First-principles data

Ti9Fe2Au16 (I4/mmm), small pair separation; DFT (r2SCAN) (remark: doubtful); density of states within about 0.4 eV of the Fermi level 0.486 states/eV per atom; spin polarisation near the Fermi level -25.95 %; net spin moment of the cell 0.745 μB; largest spin moment on one atom 2.647 μB
Hf3Pt2PdZnIn2(010) surface (Amm2), d_slab = 19.3 Å; OFR2; work function 4.27 eV
Cs3RhF6 (R-3), neutral fluorine vacancy (VF), supercell size: 30 atoms; DFT-PBEsol; calculated widest gap near the Fermi level 0.791 eV; calculated gap between filled and empty levels 0.791 eV
Ta4Cr2C3 (P3m1); DFT (r2SCAN); lattice constant a 3.043 Å; lattice constant c 14.00 Å
GaAlNP (Pmn21), manganese-on-aluminum substitution (MnAl), doped with 25% manganese; rSCAN; net spin moment of the cell 4 μB; largest spin moment on one atom 3.667 μB
kesterite Cu2ZnGeTe4, niobium-on-copper substitution (NbCu) (site 2 of 2), substitution level 1/8; DFT (r2SCAN); substitution energy 1.36 eV
TiSnS4 (P3m1), neutral titanium vacancy (VTi) (site 2 of 2), supercell size: 36 atoms; r²SCAN+D3(BJ); mean outward shift of the defect site's first shell of neighbours -0.152 Å; largest shift of a host atom 1.318 Å
Sr2OTe(100) surface (Cmcm), d_slab = 10.6 Å; hybrid DFT (HSE06); ionization energy 3.94 eV
HfZr3N4 (C2/m); MGGAC; density of states within about 0.4 eV of the Fermi level 0.310 states/eV per atom
ZrReS4 (C2/m), 2D sheet, layer number N = 1; DFT (LDA); density of states within about 0.2 eV of the Fermi level 0.476 states/eV per atom
Na2ScSbSe2S2 (P2/m); SG4; bulk modulus 46 GPa
CaYO2Cl (C2/m), sulfur-on-chlorine substitution (SCl), substitution level 1/6; hybrid DFT (HSE06); substitution energy 3.10 eV
IrPd3 (I4/mmm); r²SCAN+SOC; density of states within about 0.4 eV of the Fermi level 1.291 states/eV per atom
corundum-type In2O3 (R-3c); hybrid DFT (HSE06); calculated smallest direct gap 2.768 eV; vs observed: In2O3 (cubic, Ia-3): band gap 2.8 eV
Fe3Co5Ni2 (Cm); DFT-PBEsol; lattice constant a 15.19 Å; lattice constant b 2.452 Å; lattice constant c 5.883 Å; density 9.086 g/cm³; mean distance to the nearest neighbour 2.435 Å; β of the conventional cell 104.8 °
Hf2ZrIn3 (Cmmm), (010) surface, 6.6 Å film; MACE-MPA-0 (machine-learned potential); surface energy 1.32 J/m2
Ir2CoAl(11-20) surface (P3m1), d_slab = 6.8 Å; DFT (r2SCAN); calculated band gap 0.00 eV
YSeF(10-10) surface (P63/mmc), d_slab = 7.0 Å; r²SCAN+D3(BJ); ionization energy 6.91 eV
Pt4Cu2InGa (I4/mmm); OFR2; volume 14.6 Å³/atom
CrCo5(010) surface (Amm2), d_slab = 3.7 Å; MEAM (force field); surface energy 2.06 J/m2
KVS2O8 (R-3), neutral S vacancy, 36-atom cell; DFT (r2SCAN); mean outward shift of the defect site's first shell of neighbours 0.304 Å; largest shift of a host atom 0.555 Å
Ta2NiAl3 (R-3m), Si substituting for Al, 1 in 12; optPBE-vdW; substitution energy -0.20 eV
YGaGe (P3m1), neutral yttrium vacancy (VY), supercell size: 24 atoms; DFT (r2SCAN); density of states within about 0.4 eV of the Fermi level 0.266 states/eV per atom
MnCoPtGa (F-43m); MS1; density of states within about 0.2 eV of the Fermi level 0.255 states/eV per atom; mean Fermi velocity 6.963 10⁵ m/s; spin polarisation near the Fermi level 61.78 %; largest spin moment on one atom 3.512 μB
SrCuP (P63/mmc), sulfur-on-phosphorus substitution (SP), substitution level 1/8; DFT-PBEsol; density of states within about 0.4 eV of the Fermi level 0.305 states/eV per atom
PbPdO2 (Imma), neutral lead vacancy (VPb), 32-atom supercell, elemental reference states; TM (remark: doubtful: it includes the strain energy of another functional's geometry); formation energy 3.47 eV
Hf3TiIn(110) surface (Cmcm), d_slab = 8.1 Å; DFT (r2SCAN); mean distance to the nearest neighbour 2.901 Å; distance between the film's outermost nuclei 7.514 Å; shortest distance between two atoms 2.824 Å
InAlS3 (Cmc21), 2D sheet, thickness of 3 layers; HISS; calculated smallest direct gap 3.746 eV
Ba2YO3F (P4/nmm), (100) surface, 6.5 Å film; TM (remark: doubtful: it includes the strain energy of another functional's geometry); surface energy 0.80 J/m2
SnAt2 (P63mc), 2D sheet, thickness of 2 layers; DFT (LDA); mean electron effective mass 0.17 m_e
LuSeO3Cl(010) surface (Pnma), d_slab = 3.4 Å; HISS; calculated smallest direct gap 6.981 eV
Sc3HfCu2(110) surface (P4/mmm), d_slab = 4.5 Å; hybrid DFT (HSE06); work function 3.21 eV